First-principles data

Crystal  Space group  Functional  Spin splitting ΔEVB [meV]  Valence-band spin-splitting strength αv [eV Å]  Conduction-electron spin splitting [meV]  k-linear conduction-band spin-splitting coefficient [eV Å]
C8H20ClLiO8  C2/c  r2SCAN+SOC  0.00  0.00  0.00  0.00